{"formula": "tetragonal thallium monosulfide(100)", "sg": "I4/mcm", "case": "top layer S, then 2 Tl", "xc": "r2SCAN+rVV10", "outer atoms move out from slab middle (S) [Å]": -0.05}
{"formula": "strontium yttrate (SrY2O4)", "sg": "Cmcm", "case": "(100) slab, top layer SrY2O4, then SrY2O4", "xc": "r2SCAN", "outer atoms move out from slab middle (Sr) [Å]": 0.07, "outer atoms move out from slab middle (Y) [Å]": -0.19}
{"formula": "SnZn2Se4(001)", "sg": "I-42m", "case": "top layer half a plane of Sn, then 2 Se", "xc": "r2SCAN+rVV10", "outer atoms move out from slab middle (Sn) [Å]": -0.22}
{"formula": "InPd2Dy2(100)", "sg": "P4/mbm", "case": "top layer half a plane of In, then Pd", "xc": "r2SCAN", "outer atoms move out from slab middle (In) [Å]": -0.27}
{"formula": "Al2ZnAg(10-11)", "sg": "R-3m", "case": "top layer half a plane of Zn, then Al", "xc": "r2SCAN", "outer atoms move out from slab middle (Zn) [Å]": -0.43}
{"formula": "NbZrC2(10-11)", "sg": "R-3m", "case": "top layer half a plane of Zr, then C", "xc": "r2SCAN", "outer atoms move out from slab middle (Zr) [Å]": -0.10}
{"formula": "Mo4Zr9B(0001)", "sg": "P6_3/mmc", "case": "top layer half a plane of Mo, then 3 Zr", "xc": "r2SCAN", "outer atoms move out from slab middle (Mo) [Å]": -0.33}
{"formula": "holmium oxysulfide (Ho2O2S)", "sg": "P-3m1", "case": "(10-10) slab, top layer half a plane of S, then HoO", "xc": "r2SCAN", "outer atoms move out from slab middle (S) [Å]": 0.06}
{"formula": "AlCoDy3S7(10-10)", "sg": "P6_3", "case": "top layer S, then S and Dy", "xc": "r2SCAN", "outer atoms move out from slab middle (S) [Å]": -0.26}
{"formula": "PtSnTe", "sg": "Pca21", "case": "(010) surface, ending in Te over Pt", "xc": "r2SCAN", "outer atoms move out from slab middle (Te) [Å]": -0.02}
{"formula": "calcium pyrovanadate (Ca2V2O7)", "sg": "P-1", "case": "(100) slab, top layer O, then O and O", "xc": "r2SCAN", "outer atoms move out from slab middle (O) [Å]": -0.04}
{"formula": "GaBiF6(01-12)", "sg": "R-3", "case": "top layer F, then 2 F", "xc": "r2SCAN", "outer atoms move out from slab middle (F) [Å]": -0.44}
{"formula": "CoZr2(211)", "sg": "I4/mcm", "case": "top layer Co, then Zr", "xc": "r2SCAN", "outer atoms move out from slab middle (Co) [Å]": -0.25}
{"formula": "Sn3Ca9O2(0001)", "sg": "P-3m1", "case": "top layer Ca3Sn, then O, Ca3Sn and O", "xc": "r2SCAN", "outer atoms move out from slab middle (Ca) [Å]": 0.01, "outer atoms move out from slab middle (Sn) [Å]": -0.09}
{"formula": "B2 PdSc(100)", "case": "top layer half a plane of Pd, then Sc", "xc": "r2SCAN", "outer atoms move out from slab middle (Pd) [Å]": -0.29}
{"formula": "AgRuS2O8(10-1)", "sg": "C2/m", "case": "top layer O, then 3 O", "xc": "r2SCAN", "outer atoms move out from slab middle (O) [Å]": 0.20}